crystal & space group & case & theory & result \\
\hline
Al$_{2}$CuCo & P4/mmm & (110) surface, film thickness 4.0 Å & GGA-PBEsol & net magnetic moment μ 0.2 μB per atom \\
LaNi2Si2 & I4/mmm & (100) surface, 8.2 Å film & GGA-PBEsol & calculated E$_{g}$ 0.0 eV \\